Computed values

a parallel bilayer of CdI2-type ZnBr2 on GaSe sliding from AbbA BcA to AbbA CaB stacking (registry given bottom first, anions in caps, strained to a shared lattice constant a) was studied in r2SCAN+rVV10 (remark: not checked against measurements; rough, as the fitted sliding curve is poor), where its sliding barrier out of AbbA BcA stacking equals 12.62 meV per unit cell, its sliding barrier per area (out of AbbA BcA stacking) equals 1.042 meV/Å² and its sliding barrier out of AbbA CaB stacking equals 10.99 meV per unit cell. An O atom (bonded to 2 In and 2 Zn; 2.83 Å from the defect) at interstitial H (charge -1; as H on metal; nearest metals Zn at 1.7 Å, Zn at 1.7 Å, Zn at 2.5 Å, Zn at 2.7 Å and In at 3.0 Å) in amorphous multicomponent oxide with In, Ga and Zn cations in a mole ratio of 2:1:3 was studied in LAK on r2SCAN geometries (remark: such values missed their lab check; a learned potential made the glass; usually not the lowest form at this charge; includes a lasting rearrangement of the glass; the sign means little, as η is near 1), where its C_Q(¹⁷O) equals 2.33 MHz. S on O's site next to W on Hf's site in monoclinic HfO2 [P21/c] (charge 0, spin 1, on the O site with 3 Hf at a mean 2.08 Å, about C1 symmetry, nucleus: Hf with 7 O at 2.04 to 2.26 Å, 3.35 Å from the atom with the most spin) was studied in r2SCAN on HSE06 geometries (remark: hardly checked against measurements for such a metal; the isotropic part lacks core polarization), where its isotropic hyperfine coupling constant of ¹⁷⁷Hf equals 5.15 MHz and its axial part (A∥ − A_iso)/2 of the ¹⁷⁷Hf hyperfine tensor equals 0.21 MHz. Within r²SCAN, Be on C's site next to a vacancy of C in C [Fd-3m] (net spin 0 μB at charge 0 and 1 μB at charge -1) is found to have a ΔQ in the one-dimensional configuration coordinate diagram (0/-1) of 0.94 amu^½ Å and a maximum displacement of any atom between the q = 0 and q = -1 geometries of 0.29 Å. the aqueous-phase scission of the Si-C linkage by HF in the Si(OH)₃-CH₃ cluster representing a low-κ SiCOH dielectric (plus 6 explicit H2O, etchant conc. 1 M, proceeding associatively) was studied in ωB97M-V/C-PCM//B3LYP-D4 (remark: this method missed its lab check), where its G(reactant complex) − G(separated reactants) at 25 °C equals 23.6 kJ/mol, its Gibbs energy of activation for TS1 measured from the separated reactants (Si-F formation and H transfer, 25 °C) equals 85.7 kJ/mol, its ΔG(separated reactants → intermediate adduct) at 25 °C equals 31.4 kJ/mol, its ΔG(TS2) vs. separated reactants (Si–C scission, 3 H transfers, 25 °C) equals 174.3 kJ/mol and its product-complex free energy at 25 °C, referenced to the free reactants equals -91.8 kJ/mol. Within LDA, HfO₂ (polar orthorhombic, No. 29) doped with Mg and Mo on 6.25% and 6.25% of the cation sites respectively (stress-free boundary conditions, one quasirandom Hf₂₈Mg₂Mo₂O₆₄ simulation cell, whole-cell polarization switching that swaps polar and spacer layers) (remark: the same calculation in r2SCAN+rVV10 missed its lab check; another path to the same state is lower; real films switch at far lower fields) is found to have an E_c (intrinsic, max. path slope, forward) of 17.1 MV/cm and a theoretical intrinsic coercivity from the steepest slope of the polarization-reversal path, backward of 15.7 MV/cm. Within HSE06, the Ag_Ti defect in antiferrodistortive strontium titanate (charge 0, spin 1/2, about C1 symmetry, nucleus: Sr with 12 O at 2.57 to 2.95 Å, 3.39 Å from the atom with the most spin, mean of 2 alike) (remark: this charge is never the stable one; some of the distortion may be the host's own) is found to have an electric quadrupole coupling constant of strontium-87 of 10.9 MHz, an EFG asymmetry parameter η of 0.89, a spin density integrated over the atom's Voronoi cell of -0.002 electrons, an integrated s spin density inside the atomic PAW sphere of -0.001 electrons and a d-projected spin magnetization within the atom's PAW sphere of -0.001 electrons. Within r2SCAN on HSE06 geometries, the As_Ge–V_Ge complex in tetragonal germanium dioxide (charge -2, spin 1/2, about C1 symmetry, nucleus: Ge with 6 O at 1.74 to 1.97 Å, 1.91 Å from the atom with the most spin) is found to have a ⁷³Ge NQCC (eQV_zz/h) of 33.6 MHz and a spin density integrated over the atom's Voronoi cell of -0.009 electrons. Within r²SCAN, Zr on Si's site next to interstitial Li in alpha-quartz SiO2 [P3221] (net spin 0 μB at charge +1 and 1 μB at charge 0) is found to have a ΔQ in the one-dimensional configuration coordinate diagram (+1/0) of 3.22 amu^½ Å and a maximum displacement of any atom between the q = +1 and q = 0 geometries of 0.29 Å. Chromium diffusing by the vacancy mechanism in IrSi (iridium monosilicide) [Pnma] (replacing iridium, paired with an iridium vacancy, b the shortest and c the longest axis) was studied in PBEsol on r2SCAN geometries (remark: not checked against measurements), where its impurity–vacancy binding energy (positive if attractive) equals 0.11 eV. Within r²SCAN, a free-standing 0.9 nm thick (0001) film of Pd2Si [P-62m] (5 atomic layers, both faces Pd/Si-terminated and cut 1.75 Å above the next Pd/Si layer, 300 K, current along [11-20]) (remark: not checked against measurements) is found to have a ballistic conductance per width G/W at +0.2 eV relative to the Fermi level of 4.77 G₀/nm. Sn on Si's site at the Frank partial of vacancy type in Si [Fd-3m] (Burgers vector 1/3⟨111⟩, line along ⟨110⟩, fault plane (111), core structure: 5/7 ring, with every atom fourfold, one defect per 15.4 Å of line) was studied in HSE06 on r2SCAN geometries (remark: the same calculation in r2SCAN missed its lab check), where its binding energy to the dislocation (positive = attractive) at a Fermi level 0.17 eV above the VBM equals 0.70 eV and its binding energy to the dislocation (positive = attractive) at a Fermi level 0.92 eV above the VBM equals 0.70 eV. Within r2SCAN+rVV10//rev-vdW-DF2, Ni(CO)₄ adsorbed on Si-terminated NiSi₂(111) precovered with 5.2 H per nm² (simulation cell of 1.15 nm² in the surface plane) (remark: the same calculation in rev-vdW-DF2 missed its lab check on clean surfaces; an adsorbed state may be short-lived) is found to have an E_ad (negative = bound) of -0.41 eV and a change in E_ads with respect to the pristine surface (positive = less strongly bound) of 0.02 eV. A Ga atom (bonded to 4 O; 3.08 Å from the defect) at an O vacancy (charge +2; the missing O was bonded to 1 Ga and 3 Zn; nearest metals Zn at 2.2 Å, Zn at 2.4 Å, Zn at 2.8 Å, Ga at 2.9 Å and Ga at 3.1 Å) in a-Ga-Zn-O (cation ratio Ga:Zn = 1:5) was studied in LAK on r2SCAN geometries (remark: such values missed their lab check; a learned potential made the glass; includes a lasting rearrangement of the glass), where its nuclear quadrupole coupling constant C_Q of ⁷¹Ga equals 22.4 MHz. Within HSE06, substitutional sulfur on the carbon site in the vicinity of the polar-face 4H-SiC/SiO₂ interface (1.2 Å deep in 4H-SiC from interface 1, SiO₂ on the (0001) Si face, 4-fold Si-coordinated site) (remark: one site in one model; shallow levels aren't counted) is found to have a stable charge state q at E_F = E_V (4H-SiC) of 2 e and a most stable charge state when E_F lies at the CBM of 4H-SiC of 0.00 e. Within PBEsol on HSE06 geometries, the N_As–Hᵢ complex in GaAs (gallium arsenide) (charge 0, spin 1/2, about C3v symmetry, nucleus: N with 1 H at 1.04 Å and 3 Ga at 2.05 Å, part of the defect, 3.23 Å from the atom with the most spin) is found to have a ¹⁴N isotropic hyperfine coupling constant of 51.1 MHz, a dipolar hyperfine coupling T of ¹⁴N (A∥ = A_iso + 2T) of 2.78 MHz, a ¹⁴N NQCC of -0.09 MHz and a spin density integrated over the atom's Voronoi cell of 0.059 electrons.